compound	space group	theory	polycrystalline longitudinal sound velocity [km/s]	aggregate shear-wave velocity VS [km/s]	elastic Debye temperature θD [K]
GaAl2AsSb2	Imm2	LDA	4.812	2.758	307.4